Calculated properties

| Crystal | System | Theory | Remark | a [Å] | c [Å] |
|---|---|---|---|---|---|
| La-doped wurtzite Ga0.75Sc0.25N with La on 8.33% of cation sites | cell and ions relaxed to zero stress, single Ga32Sc12La4N48 SQS cell | LDA | not checked against measurements | 3.310 | 5.190 |